[r2SCAN] Au2O4Zn (I41/amd, tetragonal) (remark: without LO-TO splitting): top zone-centre optical mode = 708 cm-1
[r2SCAN+rVV10] InLa5Se8 (I-4, tetragonal) (remark: without LO-TO splitting): top zone-centre optical mode = 173 cm-1
[r2SCAN] CaZrS3 (calcium zirconium sulfide) (Pnma, orthorhombic) (remark: without LO-TO splitting): top zone-centre optical mode = 354 cm-1
[r2SCAN+U] NH4NaMnP2O7·3H2O (Cc) (remark: without LO-TO splitting): top zone-centre optical mode = 3611 cm-1